1. Zr2Sn2SeS7, atomically thin sheet: PET-MAD-S 1.6 (machine-learned potential) mixing energy relative to isostructural ZrSnS4 and ZrSnSe4 sheets -4.729 meV per atom
2. ZrSnSe3S, sheet: HSE (remark: doubtful: it includes the strain energy of another functional's geometry) mixing energy relative to isostructural ZrSnS4 and ZrSnSe4 sheets -7.234 meV per atom